Within r2SCAN+rVV10, a wurtzite-phase Ga0.67Sc0.33N (0001) layer between two grounded Hf-terminated HfN (111) contacts (8 cation planes thick, ordered alloy with zigzag chains of the rarer cation, rock-salt HfN strained to fit the film, single domain, at the interface that the polarization points away from) (remark: not checked against measurements; an interface reacted) is found to have an areal density of contacts from the film's N to the electrode's Hf of 31.7 per nm², a shortest length of contacts from the film's N to the electrode's Hf of 2.11 Å, a mean length of contacts from the film's N to the electrode's Hf of 2.16 Å, an areal density of contacts from the film's Ga to the electrode's Hf of 7.0 per nm², a shortest length of contacts from the film's Ga to the electrode's Hf of 3.06 Å and a mean length of contacts from the film's Ga to the electrode's Hf of 3.09 Å.

a wurtzite-phase Al0.75Y0.25N (0001) layer between two grounded Hf-terminated HfN (111) contacts (monodomain film with 8 cation planes and abrupt contacts, minority cation ordered in zigzag chains, mismatch taken up by straining the rocksalt HfN, contact at the tail end of P) was studied in r2SCAN+rVV10 (remark: not checked against measurements), where its areal density of contacts from the film's N to the electrode's Hf equals 10.7 per nm², its shortest length of contacts from the film's N to the electrode's Hf equals 2.07 Å, its mean length of contacts from the film's N to the electrode's Hf equals 2.10 Å, its areal density of contacts from the film's Al to the electrode's Hf equals 24.2 per nm², its shortest length of contacts from the film's Al to the electrode's Hf equals 3.17 Å and its mean length of contacts from the film's Al to the electrode's Hf equals 3.25 Å.